First-principles data

When (111) cleavage through a layer of substitutional V on Al sites in Al (Fm$\bar{3}$m, No. 225) (V areal density 3.63 nm⁻², i.e. 1 per 4 in-plane primitive cells, uncharged cell, interlayer spacing 2.30 Å at the cut) is calculated with DFT-r2SCAN (remark: this method missed its lab check), the change in the relaxed work of separation per V atom (its segregation energy from the crystal to the new surface, negative if it embrittles) is 0.35 eV and the relative change in the relaxed work of separation (from the pure crystal's) is 10.8 %.
We ran DFT-PBEsol on (0001) cleavage through a layer of substitutional V on Co sites in Co (P6$_{3}$/mmc, No. 194) (V areal density 4.78 nm⁻², i.e. 1 per 4 in-plane primitive cells, uncharged cell, interlayer spacing 1.98 Å at the cut) (remark: this method missed its lab check) and found that its change in the relaxed work of separation per V atom (its segregation energy from the crystal to the new surface, negative if it embrittles) is 0.22 eV and its relative change in the relaxed work of separation (from the pure crystal's) is 3.4 %.